| compound | case | theory | remark | result |
|---|---|---|---|---|
| amorphous Ga-Zn-O with Ga:Zn = 5:1 | O atom (bonded to 3 Ga; 3.70 Å from the defect) at interstitial H (charge +1; as a hydroxyl; nearest metals Ga at 2.4 Å, Ga at 2.4 Å, Ga at 2.6 Å, Zn at 2.7 Å and Zn at 3.1 Å) | LAK on r²SCAN geometries | such values missed their lab check; a learned potential made the glass; the sign means little, as η is near 1 | C_Q(¹⁷O) 3.31 MHz |
| amorphous In-Zn-O with In:Zn = 1:3 | O atom (bonded to 4 Zn; 2.47 Å from the defect) at an O vacancy holding one H (charge -1; as H on metal; the missing O was bonded to 2 In and 1 Zn; nearest metals Zn at 1.9 Å, In at 2.1 Å, In at 2.2 Å, Zn at 2.6 Å and Zn at 2.9 Å) | LAK on r²SCAN geometries | such values missed their lab check; a learned potential made the glass; it may ionize in a larger cell; metals trap two of the electrons, and in HSE06 such forms are almost never as stable as charge +1; the sign means little, as η is near 1 | C_Q(¹⁷O) 2.42 MHz |
| amorphous In-Ga-O with In:Ga = 3:1 | O atom (bonded to 4 In at 2.14 to 2.31 Å), quenched, defect-free, sample ID 6 | LAK on r²SCAN geometries | such values missed their lab check; a learned potential made the glass | C_Q(¹⁷O) -2.90 MHz |
| amorphous In-Ga-Zn oxide (In:Ga:Zn = 5:1:3) | O atom (bonded to 2 In and 2 Zn; 2.79 Å from the defect) at an O vacancy holding one H (charge +1; as H on metal; the missing O was bonded to 2 In and 2 Zn; nearest metals Zn at 1.8 Å, In at 2.2 Å, In at 2.2 Å, Zn at 2.9 Å and Zn at 3.5 Å) | HSE06 on r²SCAN geometries | such values missed their lab check; a learned potential made the glass | C_Q(¹⁷O) 4.25 MHz |
| amorphous In-Zn-O with In:Zn = 1:1 | O atom (bonded to 2 In and 2 Zn; to 1 In and 2 Zn without the defect; 3.69 Å from the defect) at interstitial H (charge +1; as a hydroxyl; nearest metals In at 2.6 Å, Zn at 2.6 Å, In at 2.6 Å, In at 2.7 Å and In at 3.2 Å) | HSE06 on r²SCAN geometries | such values missed their lab check; a learned potential made the glass | C_Q(¹⁷O) -2.34 MHz |
| amorphous Ga-Zn oxide (Ga:Zn = 1:1) | O atom (bonded to 1 Ga and 2 Zn; 3.38 Å from the defect) at an O vacancy (charge +2; the missing O was bonded to 4 Zn; nearest metals Zn at 1.8 Å, Zn at 2.1 Å, Zn at 2.4 Å, Zn at 2.5 Å and Ga at 3.0 Å) | HSE06 on r²SCAN geometries | such values missed their lab check; a learned potential made the glass | C_Q(¹⁷O) 5.60 MHz |
| amorphous 3:1:1 indium-gallium-zinc oxide | O atom (bonded to 1 In, 1 Ga and 1 Zn; to 2 In, 1 Ga and 1 Zn without the defect; 2.61 Å from the defect) at an O vacancy holding one H (charge -1; as H on metal; the missing O was bonded to 2 In and 2 Zn; nearest metals Zn at 1.7 Å, Zn at 1.9 Å, In at 2.4 Å, Zn at 2.5 Å and Ga at 3.2 Å) | LAK on r²SCAN geometries | such values missed their lab check; a learned potential made the glass; it may ionize in a larger cell; metals trap two of the electrons, and in HSE06 such forms are almost never as stable as charge +1; includes a lasting rearrangement of the glass | C_Q(¹⁷O) 5.05 MHz |
| amorphous 4:1:1 indium-gallium-zinc oxide | O atom (bonded to 4 In at 2.15 to 2.25 Å), quenched, defect-free, sample ID 7 | LAK on r²SCAN geometries | such values missed their lab check; a learned potential made the glass | C_Q(¹⁷O) 2.60 MHz |
| amorphous In-Ga-O with In:Ga = 1:2 | O atom (bonded to 1 In and 2 Ga; 3.06 Å from the defect) at an O vacancy holding one H (charge +1; as H on metal; the missing O was bonded to 2 In and 1 Ga; nearest metals Ga at 1.9 Å, In at 2.7 Å, Ga at 3.0 Å, Ga at 3.2 Å and In at 3.2 Å) | HSE06 on r²SCAN geometries | such values missed their lab check; a learned potential made the glass | C_Q(¹⁷O) 4.86 MHz |
| amorphous 2:3:1 indium-gallium-zinc oxide | O atom (bonded to 1 In and 2 Ga; 2.45 Å from the defect) at an O vacancy with one H 3.9 Å away (charge -1; as H on metal; the missing O was bonded to 1 In, 2 Ga and 1 Zn; the metals nearest to the vacant site are Zn at 1.5 Å, Ga at 1.8 Å, Ga at 2.1 Å, Zn at 2.6 Å and In at 3.6 Å) | LAK on r²SCAN geometries | such values missed their lab check; a learned potential made the glass; metals trap two of the electrons, and in HSE06 such forms are almost never as stable as charge +1 | C_Q(¹⁷O) 5.96 MHz |
| amorphous 2:1:2 indium-gallium-zinc oxide | O atom (bonded to 3 In at 2.06 to 2.10 Å), quenched, defect-free, sample ID 7 | LAK on r²SCAN geometries | such values missed their lab check; a learned potential made the glass | C_Q(¹⁷O) 4.28 MHz |
| InGaZnO₄ (amorphous, low density, 5.53 g/cm³) | O atom (bonded to 1 In, 1 Ga and 1 Zn; 3.95 Å from the defect) at an O vacancy with one H 3.2 Å away (charge -1; as H on metal; the missing O was bonded to 3 In and 1 Ga; the metals nearest to the vacant site are Zn at 1.4 Å, In at 1.8 Å, In at 2.3 Å, Ga at 3.0 Å and Ga at 3.5 Å) | HSE06 on r²SCAN geometries | such values missed their lab check; a learned potential made the glass; metals trap two of the electrons, and in HSE06 such forms are almost never as stable as charge +1; includes a lasting rearrangement of the glass | C_Q(¹⁷O) 4.85 MHz |
| amorphous 1:1:4 indium-gallium-zinc oxide | O atom (bonded to 2 In and 2 Zn; 2.52 Å from the defect) at interstitial H (charge -1; as H on metal; nearest metals Zn at 1.9 Å, In at 1.9 Å, Zn at 2.2 Å, Zn at 2.5 Å and Zn at 3.2 Å) | LAK on r²SCAN geometries | such values missed their lab check; a learned potential made the glass; usually not the lowest form at this charge; includes a lasting rearrangement of the glass | C_Q(¹⁷O) -1.81 MHz |
| amorphous 3:2:1 indium-gallium-zinc oxide | O atom (bonded to 4 In; 3.67 Å from the defect) at interstitial H (charge -1; as a hydroxyl; nearest metals Ga at 2.3 Å, Zn at 2.6 Å, In at 2.7 Å, Ga at 2.7 Å and Ga at 3.0 Å) | DFT (r2SCAN) | such values missed their lab check; a learned potential made the glass; it may ionize in a larger cell; metals trap two of the electrons, and in HSE06 such forms are almost never as stable as charge +1 | C_Q(¹⁷O) 3.28 MHz; EFG asymmetry parameter η 0.44 |
| amorphous 10:1:1 indium-gallium-zinc oxide | O atom (bonded to 4 In; 3.41 Å from the defect) (the higher in coupling of 2 such) at an O vacancy (charge +2; the missing O was bonded to 2 In and 1 Zn; nearest metals Zn at 2.2 Å, In at 2.3 Å, In at 2.9 Å, Ga at 3.0 Å and In at 3.6 Å) | LAK on r²SCAN geometries | such values missed their lab check; a learned potential made the glass | C_Q(¹⁷O) 2.72 MHz |
| amorphous 1:1:2 indium-gallium-zinc oxide | O atom (bonded to 1 In, 1 Ga and 1 Zn; 3.25 Å from the defect) at an O vacancy holding two H (charge +2; as one H on metal and a hydroxyl; the missing O was bonded to 1 In, 1 Ga and 2 Zn; nearest metals Zn at 2.0 Å, Zn at 2.0 Å, In at 2.2 Å, Ga at 2.4 Å and Zn at 3.4 Å) | DFT (r2SCAN) | such values missed their lab check; a learned potential made the glass | C_Q(¹⁷O) 4.46 MHz; EFG asymmetry parameter η 0.63 |
| amorphous Ga-Zn oxide (Ga:Zn = 1:5) | O atom (bonded to 4 Zn; 2.99 Å from the defect) at interstitial H (charge -1; as H on metal; nearest metals Zn at 1.7 Å, Zn at 2.0 Å, Zn at 2.4 Å, Zn at 2.5 Å and Zn at 2.9 Å) | LAK on r²SCAN geometries | such values missed their lab check; a learned potential made the glass; usually not the lowest form at this charge | C_Q(¹⁷O) -1.21 MHz |
| amorphous In-Ga-Zn oxide (In:Ga:Zn = 2:1:1) | O atom (bonded to 1 In, 1 Ga and 1 Zn; 3.95 Å from the defect) at an O vacancy holding one H (charge -1; as H on metal; the missing O was bonded to 1 Ga and 2 Zn; nearest metals Zn at 1.6 Å, Ga at 1.6 Å, Zn at 2.6 Å, Zn at 2.7 Å and Zn at 3.4 Å) | HSE06 on r²SCAN geometries | such values missed their lab check; a learned potential made the glass; it may ionize in a larger cell; metals trap two of the electrons, and in HSE06 such forms are almost never as stable as charge +1 | C_Q(¹⁷O) 5.30 MHz |
| amorphous In-Zn-O with In:Zn = 2:1 | O atom (bonded to 2 In and 1 Zn at 1.87 to 2.09 Å), quenched, defect-free, sample ID 6 | r²SCAN with semicore states | such values missed their lab check; a learned potential made the glass; the sign means little, as η is near 1 | C_Q(¹⁷O) -3.98 MHz |
| amorphous In-Ga-O with In:Ga = 1:5 | O atom (bonded to 1 In and 2 Ga; 3.62 Å from the defect) at interstitial H (charge -1; as a hydroxyl; nearest metals Ga at 2.4 Å, Ga at 2.6 Å, Ga at 2.7 Å, Ga at 2.7 Å and Ga at 2.8 Å) | HSE06 on r²SCAN geometries | such values missed their lab check; a learned potential made the glass; metals trap two of the electrons, and in HSE06 such forms are almost never as stable as charge +1 | C_Q(¹⁷O) 6.58 MHz |
| amorphous Ga-Zn-O with Ga:Zn = 1:2 | O atom (bonded to 1 Ga and 2 Zn at 1.87 to 1.96 Å), quenched, defect-free, sample ID 5 | LAK on r²SCAN geometries | such values missed their lab check; a learned potential made the glass | C_Q(¹⁷O) 3.37 MHz |
| Ga₂O₃ in the amorphous state | O atom (bonded to 3 Ga at 1.84 to 1.98 Å) (the higher in coupling of 2 such), quenched, defect-free, sample ID 5 | r²SCAN with semicore states | such values missed their lab check; a learned potential made the glass | C_Q(¹⁷O) 6.82 MHz |
| amorphous In-Zn-O with In:Zn = 5:1 | O atom (bonded to 3 In and 1 Zn; 2.81 Å from the defect) (the lower in coupling of 2 such) at an O vacancy with one H 4.1 Å away (charge +1; as H on metal; the missing O was bonded to 4 In; the metals nearest to the vacant site are In at 2.2 Å, In at 2.3 Å, In at 2.5 Å, In at 2.7 Å and Zn at 2.9 Å) | LAK on r²SCAN geometries | such values missed their lab check; a learned potential made the glass; the sign means little, as η is near 1 | C_Q(¹⁷O) -2.20 MHz |
| amorphous 1:4:1 indium-gallium-zinc oxide | O atom (bonded to 3 Ga and 1 Zn; 2.79 Å from the defect) at an O vacancy holding one H (charge +1; as H on metal; the missing O was bonded to 1 In, 1 Ga and 1 Zn; nearest metals Ga at 2.1 Å, Zn at 2.1 Å, In at 2.7 Å, Ga at 2.7 Å and Zn at 3.1 Å) | LAK on r²SCAN geometries | such values missed their lab check; a learned potential made the glass; the sign means little, as η is near 1 | C_Q(¹⁷O) -1.89 MHz |
| amorphous In-Ga-O with In:Ga = 1:1 | O atom (bonded to 3 In and 1 Ga; to 2 In and 1 Ga without the defect; 2.92 Å from the defect) at an O vacancy with one H 3.7 Å away (charge -1; as H on metal; the missing O was bonded to 1 In and 2 Ga; the metals nearest to the vacant site are In at 1.5 Å, In at 2.0 Å, In at 2.4 Å, In at 3.3 Å and Ga at 3.3 Å) | DFT (r2SCAN) | such values missed their lab check; a learned potential made the glass; it may ionize in a larger cell; metals trap two of the electrons, and in HSE06 such forms are almost never as stable as charge +1 | C_Q(¹⁷O) 1.36 MHz; EFG asymmetry parameter η 0.07 |
| amorphous 5:1:6 indium-gallium-zinc oxide | O atom (bonded to 2 In and 1 Zn; 3.66 Å from the defect) at interstitial H (charge +1; as a hydroxyl; nearest metals Zn at 2.4 Å, Zn at 2.4 Å, In at 2.6 Å, Ga at 2.7 Å and In at 2.9 Å) | DFT (r2SCAN) | such values missed their lab check; a learned potential made the glass | C_Q(¹⁷O) 4.30 MHz; EFG asymmetry parameter η 0.47 |
| amorphous 1:2:1 indium-gallium-zinc oxide | O atom (bonded to 2 In, 1 Ga and 1 Zn; to 2 In and 1 Ga without the defect; 3.59 Å from the defect) at an O vacancy holding two H (charge +2; as one H on metal and a hydroxyl; the missing O was bonded to 2 Ga and 1 Zn; nearest metals Ga at 1.7 Å, Zn at 2.1 Å, Ga at 2.9 Å, Ga at 3.1 Å and Zn at 3.3 Å) | LAK on r²SCAN geometries | such values missed their lab check; a learned potential made the glass; includes a lasting rearrangement of the glass | C_Q(¹⁷O) 2.37 MHz |
| In₂O₃ in the amorphous state | O atom (bonded to 4 In; 2.71 Å from the defect) at an O vacancy (charge +2; the missing O was bonded to 4 In; nearest metals In at 2.2 Å, In at 2.6 Å, In at 2.7 Å, In at 2.8 Å and In at 3.6 Å) | LAK on r²SCAN geometries | such values missed their lab check; a learned potential made the glass; includes a lasting rearrangement of the glass | C_Q(¹⁷O) 2.66 MHz |
| amorphous In-Ga-O with In:Ga = 2:1 | O atom (bonded to 3 In and 1 Ga; 2.83 Å from the defect) at two interstitial H from a split H2 (charge 0; as one H on metal and a hydroxyl; the metals nearest to either H are In at 1.7 Å, Ga at 2.5 Å, In at 2.7 Å, In at 2.8 Å and In at 3.0 Å) | HSE06 on r²SCAN geometries | such values missed their lab check; a learned potential made the glass | C_Q(¹⁷O) -1.45 MHz |
| amorphous In-Zn oxide (In:Zn = 1:2) | O atom (bonded to 2 In and 2 Zn; 3.56 Å from the defect) at an O vacancy (charge 0; the missing O was bonded to 1 In and 3 Zn; nearest metals Zn at 1.5 Å, Zn at 1.7 Å, Zn at 1.8 Å, In at 2.8 Å and In at 2.9 Å) | DFT (r2SCAN) | such values missed their lab check; a learned potential made the glass | C_Q(¹⁷O) 3.01 MHz; EFG asymmetry parameter η 0.56 |
| amorphous In-Zn-O with In:Zn = 1:5 | O atom (bonded to 4 Zn; 2.76 Å from the defect) at interstitial H (charge -1; as H on metal; nearest metals Zn at 1.7 Å, Zn at 1.7 Å, Zn at 2.9 Å, Zn at 3.1 Å and Zn at 3.2 Å) | LAK on r²SCAN geometries | such values missed their lab check; a learned potential made the glass; usually not the lowest form at this charge | C_Q(¹⁷O) 2.18 MHz |
| amorphous Ga-Zn oxide (Ga:Zn = 2:1) | O atom (bonded to 2 Ga and 1 Zn; 2.90 Å from the defect) at interstitial H (charge -1; as H on metal; nearest metals Zn at 1.7 Å, Zn at 1.7 Å, Ga at 2.5 Å, Ga at 3.1 Å and Ga at 3.3 Å) | DFT (r2SCAN) | such values missed their lab check; a learned potential made the glass; usually not the lowest form at this charge; includes a lasting rearrangement of the glass | C_Q(¹⁷O) 5.61 MHz; EFG asymmetry parameter η 0.28 |